DFT results

formula  symmetry  case  method  remark  result
3C-silicon carbide  F4̄3m, #216  iron substituting for carbon (Fe_C), q = +3, spin moment 3 μB, Fe relaxed off-site into an interstitial-vacancy-like configuration, defect density 1e20 cm⁻³, without phonon-carrier scattering  HSE06 (partly with r²SCAN force constants) + T-matrix and Boltzmann transport  the same calculation in r2SCAN missed its lab check on dopants that give free carriers; leaves out scattering by the defect's spin or reorientation; from a small supercell, whose images affect the defect strongly  average phonon-defect scattering rate at 2 THz due to the mass difference only 0.18 ns⁻¹; average phonon-defect scattering rate at 3 THz due to the mass difference only 1.1 ns⁻¹; average phonon-defect scattering rate at 4 THz due to the mass difference only 4.6 ns⁻¹; average phonon-defect scattering rate at 6 THz due to the mass difference only 60 ns⁻¹; average phonon-defect scattering rate at 8 THz due to the mass difference only 120 ns⁻¹; average phonon-defect scattering rate at 12 THz due to the mass difference only 45 ns⁻¹
wurtzite indium nitride  -  yttrium substituting for indium (Y_In), 1 × 10²⁰ neutral defects per cubic centimeter  HSE06 (partly with r²SCAN force constants) + T-matrix and Boltzmann transport  the same calculation in r2SCAN missed its lab check  average phonon-defect scattering rate at 0.5 THz due to the mass difference only 0.00091 ns⁻¹; average phonon-defect scattering rate at 1 THz due to the mass difference only 0.015 ns⁻¹; average phonon-defect scattering rate at 1.5 THz due to the mass difference only 0.078 ns⁻¹; average phonon-defect scattering rate at 2 THz due to the mass difference only 0.28 ns⁻¹; average phonon-defect scattering rate at 3 THz due to the mass difference only 3.5 ns⁻¹; average phonon-defect scattering rate at 4 THz due to the mass difference only 7.1 ns⁻¹
ZnInGaO4  R3m  As on O's site, ordered model, (1 Ga + 3 Zn)-coordinated O site, charge -1, no free-carrier scattering, 1e20 defects/cm³  r²SCAN + T-matrix and Boltzmann transport  this method missed its lab check on dopants that give free carriers; the change in the bonds probably reaches beyond the atoms calculated; the real, disordered material conducts heat much less well  average phonon-defect scattering rate at 0.5 THz due to the mass difference only 0.0043 ns⁻¹; average phonon-defect scattering rate at 1 THz due to the mass difference only 0.075 ns⁻¹; average phonon-defect scattering rate at 1.5 THz due to the mass difference only 0.46 ns⁻¹; average phonon-defect scattering rate at 2 THz due to the mass difference only 1.9 ns⁻¹; average phonon-defect scattering rate at 3 THz due to the mass difference only 12 ns⁻¹; average phonon-defect scattering rate at 4 THz due to the mass difference only 23 ns⁻¹
wurtzite ZnO  P63mc  Br on O's site, charge +1, no free-carrier scattering, 1e20 defects/cm³  r²SCAN + T-matrix and Boltzmann transport  this method missed its lab check on dopants that give free carriers; the longest shear waves are probably too slow  average phonon-defect scattering rate at 0.5 THz due to the mass difference only 0.012 ns⁻¹; average phonon-defect scattering rate at 1 THz due to the mass difference only 0.18 ns⁻¹
cubic BAs  F-43m  Ni on B's site, charge +1, no free-carrier scattering, 1e20 defects/cm³  r²SCAN + T-matrix and Boltzmann transport  this method missed its lab check on dopants that give free carriers; rough, as its electronic state depends on the k-points  average phonon-defect scattering rate at 1.5 THz due to the mass difference only 0.10 ns⁻¹; average phonon-defect scattering rate at 2 THz due to the mass difference only 0.36 ns⁻¹; average phonon-defect scattering rate at 3 THz due to the mass difference only 2.8 ns⁻¹; average phonon-defect scattering rate at 4 THz due to the mass difference only 20 ns⁻¹; average phonon-defect scattering rate at 6 THz due to the mass difference only 18 ns⁻¹; average phonon-defect scattering rate at 8 THz due to the mass difference only 8.5 ns⁻¹
zinc telluride  F4̄3m, #216  carbon substituting for tellurium (C_Te), 1E20 defects/cc, defect charge -2, free-carrier scattering off  HSE06 (partly with r²SCAN force constants) + T-matrix and Boltzmann transport  the same calculation in r2SCAN missed its lab check on dopants that give free carriers  average phonon-defect scattering rate at 0.5 THz due to the mass difference only 0.070 ns⁻¹; average phonon-defect scattering rate at 1 THz due to the mass difference only 1.2 ns⁻¹; average phonon-defect scattering rate at 1.5 THz due to the mass difference only 8.5 ns⁻¹; average phonon-defect scattering rate at 2 THz due to the mass difference only 33 ns⁻¹
monoclinic gallium oxide  -  nickel substituting for gallium (Ni_Ga), octahedrally coordinated Ga site, q = +1, defect density 1e20 cm⁻³, without phonon-carrier scattering  HSE06 (partly with r²SCAN force constants) + T-matrix and Boltzmann transport  the same calculation in r2SCAN missed its lab check on dopants that give free carriers; the change in the bonds probably reaches beyond the atoms calculated; the longest shear waves are probably too slow  average phonon-defect scattering rate at 1 THz due to the mass difference only 0.0020 ns⁻¹
zinc-blende AlP  F-43m  Fe on Al's site, neutral, 5 unpaired electrons, 1e20 defects/cm³  r²SCAN + T-matrix and Boltzmann transport  this method missed its lab check; leaves out scattering by the defect's spin or reorientation  average phonon-defect scattering rate at 1 THz due to the mass difference only 0.041 ns⁻¹; average phonon-defect scattering rate at 1.5 THz due to the mass difference only 0.25 ns⁻¹; average phonon-defect scattering rate at 2 THz due to the mass difference only 1.1 ns⁻¹; average phonon-defect scattering rate at 3 THz due to the mass difference only 16 ns⁻¹; average phonon-defect scattering rate at 4 THz due to the mass difference only 46 ns⁻¹; average phonon-defect scattering rate at 6 THz due to the mass difference only 26 ns⁻¹